First-principles data

When Hf$_2$Co$_2$Si (Cmmm) is calculated with r²SCAN, the mean spins with what they induce (Co) is 0.50 μB.
When V$_{11}$Fe (Immm) is calculated with r²SCAN, the mean spins with what they induce (Fe) is 1.4 μB.
When V$_2$MoCr (Imm2) is calculated with r²SCAN, the mean spins with what they induce (Cr) is 1.12 μB.
When Sc5CoPd2 (Pbam) is calculated with r²SCAN, the mean spins with what they induce (Co) is 0.70 μB.
When V12Cr (R-3m) is calculated with r²SCAN, the mean spins with what they induce (Cr) is 0.29 μB.
When Hf$_4$CoGa (I422) is calculated with r²SCAN, the mean spins with what they induce (Co) is 0.53 μB.
We ran r²SCAN on TiVCoAl (F$\bar{4}$3m) and found that its mean spins with what they induce (Ti) is 0.50 μB and its mean spins with what they induce (V) is 2.94 μB.
We ran r²SCAN on Sr2TiPd4Sb3 (P-4m2) and found that its mean spins with what they induce (Ti) is 1.29 μB.
We ran r²SCAN on VCrIr$_6$ (P$\bar{6}$m2) and found that its mean spins with what they induce (Cr) is 1.06 μB.
When NiGeO3 (Pmma) is calculated with r²SCAN+U, the mean spins with what they induce (Ni) is 2 μB.
We ran r²SCAN on Y$_2$NiRu (Fm$\bar{3}$m) and found that its mean spins with what they induce (Ni) is 0.33 μB and its mean spins with what they induce (Ru) is 0.18 μB.
When CrFeAl12 (Amm2) is calculated with r²SCAN, the mean spins with what they induce (Cr) is 0.80 μB and the mean spins with what they induce (Fe) is 0.69 μB.
We ran r²SCAN on V$_{12}$Co (R$\bar{3}$m) and found that its mean spins with what they induce (Co) is 0.62 μB.
We ran r²SCAN on Hf$_3$Fe$_2$Pd (P4/mmm) and found that its mean spins with what they induce (Fe) is 0.79 μB.
When V$_3$WS$_6$ (P6$_3$22) is calculated with r²SCAN, the mean spins with what they induce (W) is 0.74 μB.
When Y4Co2Zn3 (P2/m) is calculated with r²SCAN, the mean spins with what they induce (Co) is 0.69 μB.
We ran r²SCAN on filled skutterudite YbCo$_4$P$_{12}$ and found that its mean spins with what they induce (Co) is 0.26 μB.
When Sr$_2$AlTiS$_5$ (Cmc2$_1$) is calculated with r²SCAN, the mean spins with what they induce (Ti) is 1 μB.
We ran r²SCAN on Ti4Mn3Co (Pmmm) and found that its mean spins with what they induce (Co) is 1.12 μB.
When Ti$_5$VMn$_4$ (P4/mmm) is calculated with r²SCAN, the mean spins with what they induce (V) is 2.62 μB.